compound, symmetry, system, method, remark, initial-state B 1s binding-energy shift from the perfect crystal (one atom 2.2 Å from the defect's centre) [eV], initial-state B 1s binding-energy shift from the perfect crystal (one atom 2.3 Å from the defect's centre) [eV], initial-state B 1s binding-energy shift from the perfect crystal (one atom 3.0 Å from the defect's centre) [eV], initial-state B 1s binding-energy shift from the perfect crystal (one atom 3.3 Å from the defect's centre) [eV], "initial-state B 1s binding-energy shift from the perfect crystal (one atom 3.4 Å from the defect's centre, the lower in value of 2 sorts there) [eV]", "initial-state B 1s binding-energy shift from the perfect crystal (one atom 3.4 Å from the defect's centre, the higher in value of 2 sorts there) [eV]"
h-BN, P63/mmc, "Si on B's site next to a vacancy of B, at the measured lattice, charge 0", DFT-r2SCAN, "such values missed their lab check, which had only other elements", -0.69, -0.32, 0.45, -0.14, 0.33, 0.39